InRhLa (No. 189), cell and coordinates from the r²SCAN meta-GGA; PBEsol + Boltzmann transport with a constant mean free path (remark: the same calculation in r2SCAN missed its lab check; a component's sign depends on the scattering that is assumed); ordinary low-field Hall coefficient R_H for B ∥ a at 295 K (negative for electrons) -1.44 ×10⁻¹⁰ m³/C; low-field ordinary Hall coefficient R_H at 295 K for B ∥ c 1.73 ×10⁻¹⁰ m³/C; directional mean of the ordinary Hall coefficient for ω_cτ ≪ 1 at 295 K (R_H < 0 for electrons) -0.381 ×10⁻¹⁰ m³/C
C15 Pt2Sr, cell and coordinates from the r²SCAN meta-GGA; r²SCAN with spin–orbit coupling + Boltzmann transport with a constant mean free path (remark: the same calculation in r2SCAN missed its lab check; the mean Hall coefficient's sign depends on the scattering that is assumed); low-field ordinary Hall constant at 295 K (positive if hole-like) -2.54 ×10⁻¹⁰ m³/C
RhScSi (No. 62), relaxed using the r2SCAN functional, b the shortest axis and c the longest; r²SCAN with spin–orbit coupling + Boltzmann transport with a constant relaxation time (remark: the same calculation in r2SCAN missed its lab check on Hall coefficients for a constant mean free path; the mean Hall coefficient's sign depends on the scattering that is assumed); ordinary low-field Hall coefficient R_H for B ∥ a at 295 K (negative for electrons) 2.34 ×10⁻¹⁰ m³/C; ordinary Hall coefficient for B ∥ b and ω_cτ ≪ 1 at 295 K (R_H < 0 for electrons) 1.67 ×10⁻¹⁰ m³/C; low-field ordinary Hall coefficient R_H at 295 K for B ∥ c -3.21 ×10⁻¹⁰ m³/C; directional mean of the ordinary Hall coefficient for ω_cτ ≪ 1 at 295 K (R_H < 0 for electrons) 0.267 ×10⁻¹⁰ m³/C
Cr3Si-type Nb3Si, cell and coordinates from the r²SCAN meta-GGA; PBEsol + Boltzmann transport with a constant relaxation time (remark: the same calculation in r2SCAN missed its lab check on Hall coefficients for a constant mean free path; the lattice has imaginary phonons at 295 K in one or more functionals); low-field ordinary Hall constant at 295 K (positive if hole-like) 1.16 ×10⁻¹⁰ m³/C
CdBaGe (No. 194), cell and coordinates from the r²SCAN meta-GGA; r²SCAN with spin–orbit coupling + Boltzmann transport with a constant relaxation time (remark: the same calculation in r2SCAN missed its lab check on Hall coefficients for a constant mean free path; its Fermi surface is small, so slight doping could change this greatly; the mean Hall coefficient's sign depends on the scattering that is assumed; so anisotropic that a polycrystal's value can lie far from the mean); ordinary low-field Hall coefficient R_H for B ∥ a at 295 K (negative for electrons) 124 ×10⁻¹⁰ m³/C; low-field ordinary Hall coefficient R_H at 295 K for B ∥ c 529 ×10⁻¹⁰ m³/C; directional mean of the ordinary Hall coefficient for ω_cτ ≪ 1 at 295 K (R_H < 0 for electrons) 259 ×10⁻¹⁰ m³/C
In4PdSr (No. 63), r²SCAN meta-GGA geometry, axes labelled b, c, a from longest to shortest; PBEsol + Boltzmann transport with a constant mean free path (remark: the same calculation in r2SCAN missed its lab check; a component's sign depends on the scattering that is assumed); ordinary low-field Hall coefficient R_H for B ∥ a at 295 K (negative for electrons) -0.649 ×10⁻¹⁰ m³/C; ordinary Hall coefficient for B ∥ b and ω_cτ ≪ 1 at 295 K (R_H < 0 for electrons) 1.23 ×10⁻¹⁰ m³/C; low-field ordinary Hall coefficient R_H at 295 K for B ∥ c 2.41 ×10⁻¹⁰ m³/C; directional mean of the ordinary Hall coefficient for ω_cτ ≪ 1 at 295 K (R_H < 0 for electrons) 0.999 ×10⁻¹⁰ m³/C
rock-salt YSb (Fm-3m), r2SCAN structure; HSE06 + Boltzmann transport with a constant mean free path (remark: the same calculation in r2SCAN missed its lab check; without dispersion, so weakly bound layers or chains may lie too far apart; the mean Hall coefficient's sign depends on the scattering that is assumed); low-field ordinary Hall constant at 295 K (positive if hole-like) -12.9 ×10⁻¹⁰ m³/C
Al2CaSi2 (No. 164), cell and coordinates from the r²SCAN meta-GGA; HSE06 + Boltzmann transport with a constant relaxation time (remark: the same calculation in r2SCAN missed its lab check on Hall coefficients for a constant mean free path; its Fermi surface is small, so slight doping could change this greatly; a component's sign depends on the scattering that is assumed; may not be converged; so anisotropic that a polycrystal's value can lie far from the mean); ordinary low-field Hall coefficient R_H for B ∥ a at 295 K (negative for electrons) 38.6 ×10⁻¹⁰ m³/C; low-field ordinary Hall coefficient R_H at 295 K for B ∥ c 41.7 ×10⁻¹⁰ m³/C; directional mean of the ordinary Hall coefficient for ω_cτ ≪ 1 at 295 K (R_H < 0 for electrons) 39.6 ×10⁻¹⁰ m³/C